Calculated properties

At the rigid-ion Morse (force field) level, orthorhombic BaSrSnO$_{4}$ [No. 63] shows a lowest zone-centre optic mode frequency (negative when imaginary) of 79.55 cm^-1. According to SevenNet-0+D3(BJ) (machine-learned potential), tetragonal Sr$_{2}$YO$_{3}$F [No. 129] has a lowest zone-centre optic mode frequency (negative when imaginary) of -116.2 cm^-1. According to MACE-MPA-0 (machine-learned potential), tetragonal CrFe$_{2}$Ni$_{9}$ [No. 123] has a lowest zone-centre optic mode frequency (negative when imaginary) of 110.3 cm^-1. At the PET-OMat-S (machine-learned potential) level, Y4SiGeSe2 [Cmmm] shows a lowest zone-centre optic mode frequency (negative when imaginary) of 87.08 cm^-1. According to HSE06 hybrid DFT, hexagonal Zr$_{2}$RuSi$_{3}$ [No. 194] has a lowest zone-centre optic mode frequency (negative when imaginary) of 128.1 cm^-1. According to rVV10, tetragonal NbNi$_{2}$Fe [No. 123] has a lowest zone-centre optic mode frequency (negative when imaginary) of 149.9 cm^-1. According to GGA-PBEsol, cubic ErOH [No. 216] has a lowest zone-centre optic mode frequency (negative when imaginary) of 354.5 cm^-1. According to GGA-PBEsol, rhombohedral La$_{2}$Rh$_{3}$Ag [No. 166] has a lowest zone-centre optic mode frequency (negative when imaginary) of 30.90 cm^-1. At the MACE-MPA-0 (machine-learned potential) level, Pd2Cu3In2 [C2/m] shows a lowest zone-centre optic mode frequency (negative when imaginary) of 59.53 cm^-1. At the PET-OMat-S (machine-learned potential) level, Sr2RhCoSi2 [P-4m2] shows a lowest zone-centre optic mode frequency (negative when imaginary) of 77.26 cm^-1. According to GGA-PBEsol, triclinic Ag$_{2}$ZnBr$_{2}$I$_{2}$ [No. 1] has a lowest zone-centre optic mode frequency (negative when imaginary) of 28.39 cm^-1, an average ε$_{∞}$ of 4.700 and an isotropically averaged refractive index n(λ → ∞) of 2.168. At the MACE-MPA-0 (machine-learned potential) level, Pd6CoAl2 [Fmmm] (remark: not the ground state) shows a lowest zone-centre optic mode frequency (negative when imaginary) of 93.99 cm^-1. According to MACE-MPA-0 (machine-learned potential), trigonal Ni$_{2}$AuCuIn$_{2}$ [No. 156] has a lowest zone-centre optic mode frequency (negative when imaginary) of 56.29 cm^-1. At the SevenNet-0 (machine-learned potential) level, tetragonal SmIrAl$_{6}$ [No. 123] (remark: not the ground state) shows a lowest zone-centre optic mode frequency (negative when imaginary) of 40.55 cm^-1. At the GGA-PBEsol level, orthorhombic Mo$_{3}$Rh$_{4}$Ni [No. 35] shows a lowest zone-centre optic mode frequency (negative when imaginary) of 99.93 cm^-1. At the MACE-MPA-0 (machine-learned potential) level, LaPtAl [C2/m] shows a lowest zone-centre optic mode frequency (negative when imaginary) of 69.51 cm^-1. According to GGA-PBEsol, Cs2LiCrH6 [P-3m1] has a lowest zone-centre optic mode frequency (negative when imaginary) of 42.84 cm^-1. According to r2SCAN meta-GGA, CuPt-ordered Ga$_{2}$PAs (at 1 GPa) has a lowest zone-centre optic mode frequency (negative when imaginary) of 72.68 cm^-1. At the HSE06 hybrid DFT level, tetragonal MgZnS$_{2}$ [No. 115] (+0.75% biaxial strain in the (001) plane) shows a lowest zone-centre optic mode frequency (negative when imaginary) of 109.1 cm^-1. At the PET-OMAD-S (machine-learned potential) level, monoclinic Au$_{3}$Pd$_{7}$ [No. 12] shows a lowest zone-centre optic mode frequency (negative when imaginary) of 64.85 cm^-1. At the PET-OMat-S (machine-learned potential) level, TiNb2Ir4Al [R-3m] shows a lowest zone-centre optic mode frequency (negative when imaginary) of 24.11 cm^-1. At the r2SCAN meta-GGA level, tetragonal K$_{2}$LaNb$_{5}$O$_{15}$ [No. 127] (-1.2% biaxial strain in the (001) plane) shows a lowest zone-centre optic mode frequency (negative when imaginary) of -232.1 cm^-1, an average ε$_{∞}$ of 5.413, an isotropically averaged refractive index n(λ → ∞) of 2.327 and a refractive index difference n$_{e}$ − n$_{o}$ of 0.061. According to EAM (force field), cubic TaNi$_{7}$ [No. 225] has a lowest zone-centre optic mode frequency (negative when imaginary) of 114.9 cm^-1. At the SevenNet-0 (machine-learned potential) level, triclinic HgMg$_{2}$Zn$_{2}$STe$_{4}$ [No. 1] shows a lowest zone-centre optic mode frequency (negative when imaginary) of 28.19 cm^-1. According to SevenNet-l3i5 (machine-learned potential), tetragonal In$_{2}$CS [No. 122] has a lowest zone-centre optic mode frequency (negative when imaginary) of 76.61 cm^-1. At the GGA-PBEsol level, trigonal Sc$_{3}$Ni$_{2}$Cu [No. 164] shows a lowest zone-centre optic mode frequency (negative when imaginary) of 74.89 cm^-1. At the PET-OMat-S (machine-learned potential) level, hexagonal Fe$_{4}$GaAlN$_{2}$ [No. 187] shows a lowest zone-centre optic mode frequency (negative when imaginary) of 73.62 cm^-1. According to PET-MAD-S 1.6 (machine-learned potential), AgAlHBr3 [P1] has a lowest zone-centre optic mode frequency (negative when imaginary) of 34.24 cm^-1. At the r2SCAN meta-GGA level, tetragonal MnFe$_{4}$Co$_{2}$Pd [No. 139] shows a lowest zone-centre optic mode frequency (negative when imaginary) of 117.1 cm^-1. At the r2SCAN+D3(BJ) level, monoclinic C$_{9}$H$_{9}$ClO$_{3}$ [No. 4] shows a lowest zone-centre optic mode frequency (negative when imaginary) of 20.36 cm^-1. According to GGA-PBEsol, Cu2SnS2Se [Cmc21] has a lowest zone-centre optic mode frequency (negative when imaginary) of 41.93 cm^-1. At the GGA-PBEsol level, tetragonal La$_{3}$Ni$_{2}$N$_{3}$P$_{2}$ [No. 139] shows a lowest zone-centre optic mode frequency (negative when imaginary) of 89.92 cm^-1.